Simulation summary

1. SnCu, thin (10-10)-oriented layer, approximately 7 Å thick, with Bi on the outermost Sn sites: AM05 workfunction 4.33 eV
2. bcc K, (0 0 1) facet, 15.6 Å thick: r²SCAN workfunction 2.17 eV; vs lab value: K (Im-3m): work function 2.25 eV (mean of literature values)
3. Cd4Zn4Se3Te5 in No. 6: GGA-PBEsol volume 28.7 A^3/atom
4. HfZr3 in No. 187, (11-20) facet, 7.9 Å thick: RPBE (remark: doubtful: it includes the strain energy of another functional's geometry) surface formation energy 1.56 J/m^2
5. Pt3Ge in No. 12, (0 1 0) facet, 3.9 Å thick: GGA-PBEsol DOS within ~0.2 eV of EF 0.784 states/eV per atom
6. FeC2N2Te2 in C2/m, sheet, 1 layer: GLLB-SC reciprocal of the direction-averaged inverse hole effective mass 1.026 m0
7. CsHF2, thin (100)-oriented layer, approximately 9 Å thick, indexed in the unit cell of the ordered structure: HSE computed band gap 8.11 eV
8. L12 Au3Ag, neutral Au monovacancy, 32 atoms/cell: DFT-LDA (remark: doubtful) DOS within ~0.4 eV of EF 0.267 states/eV per atom